{"compound": "MnCoNiGe", "space_group": "F-43m", "method": "DFT-r2SCAN", "remark": "metallic, and in good metals electrons carry most of the heat", "ratio of bulk modulus to shear modulus": 2.09, "longitudinal wave velocity [km s⁻¹]": 5.85, "transverse sound velocity [km s⁻¹]": 3.16, "mean sound velocity vm [km s⁻¹]": 3.53, "θD [K]": 458, "κph,min [W/m-K]": 1.3}
{"compound": "YAg2Zn2", "space_group": "C2/m", "method": "DFT-r2SCAN", "spectral position of the reflectivity minimum [nm]": 520, "R_min at the reflectivity dip [%]": 51}
{"compound": "Zr2PdZn16", "space_group": "R3m", "method": "DFT-r2SCAN", "unscreened plasma energy of the conduction electrons [eV]": 3.79, "smallest principal value of unscreened ħω_p [eV]": 3.73, "lowest plasmon frequency [eV]": 13.50, "solar absorptance of an opaque sample [%]": 42, "visible transmittance T_vis at a film thickness of 10 nm [%]": 24, "spectral width of the hyperbolic regime [eV]": 0.00}
{"compound": "ScNi3", "space_group": "P63/mmc", "method": "DFT-r2SCAN", "ρ × λ (worst axis) [×10⁻¹⁶ Ω m²]": 24.0, "charge-current spin polarization Pj [%]": 1}
{"compound": "Cd3V4(PO4)6", "space_group": "P-1", "method": "r2SCAN+U", "convex hull distance ΔE_hull [meV atom⁻¹]": 0.0, "density [g cm⁻³]": 4.08}
{"compound": "Sr2PtIn", "space_group": "Amm2", "method": "DFT-r2SCAN", "average volume per atom [A^3/atom]": 31.3}
{"compound": "CaLaPdSi2", "space_group": "C2/m", "method": "DFT-r2SCAN", "single-crystal elastic constant C44 [GPa]": 48.8, "single-crystal elastic constant C55 [GPa]": 47.6, "single-crystal elastic constant C66 [GPa]": 38.2, "single-crystal elastic constant C15 [GPa]": -6.1, "single-crystal elastic constant C25 [GPa]": 0.7, "single-crystal elastic constant C35 [GPa]": -11.0}
{"compound": "RbEuSiS4", "space_group": "P212121", "observed": "RbEuSiS4 (orthorhombic): density 3.628 g/cm³ (X-ray density)", "method": "r2SCAN+rVV10", "elastic shear modulus [GPa]": 13.1, "modulus of elasticity [GPa]": 33.2, "Poisson's coefficient ν": 0.27, "density [g cm⁻³]": 3.58, "bulk modulus B [GPa]": 24.1, "universal anisotropy index A^U": 0.70}
{"compound": "C11H18Cl3N3O3", "space_group": "Pc", "method": "r2SCAN+rVV10", "mean net atomic charge of C from Bader analysis [e]": 0.55, "mean net atomic charge of H from Bader analysis [e]": 0.14, "mean net atomic charge of O from Bader analysis [e]": -1.25, "mean net atomic charge of N from Bader analysis [e]": -1.32, "mean net atomic charge of Cl from Bader analysis [e]": -0.28}
{"compound": "Ca3Au3Al", "space_group": "C2/m", "method": "DFT-r2SCAN", "formation energy [eV atom⁻¹]": -0.77}
{"compound": "V10Si6B", "space_group": "P-31m", "method": "DFT-r2SCAN", "absorptive part ε2 of the interband dielectric function averaged from 800 to 2500 nm": 45}
{"compound": "V2PdPt", "space_group": "P4/mmm", "method": "DFT-r2SCAN", "absorptive part ε2 of the interband dielectric function averaged from 800 to 2500 nm": 43}